DFT results

With rev-vdW-DF2, we obtain for the band of the bend of OH bonded to Si (mixed with the motion of the slab's own bonds; one mode per cell) at the reacting site before the step O-HfCl3* + H → O-HfCl2* + HCl (earlier: HfCl4 binds at O-H and loses Cl as HCl) on hydroxylated α-cristobalite SiO2(101) (single silanols, 4.9 OH/nm²) (cell area 1.6 nm²) (remark: such values missed their lab check in r2SCAN+rVV10; less sure, as it couples to atoms that were held) a band position (harmonic approximation) of 843 cm^-1.